First-principles data

Calculations on Sr3SeTe2 [P-6m2] with GGA-PBEsol yield a bulk modulus B of 38 GPa.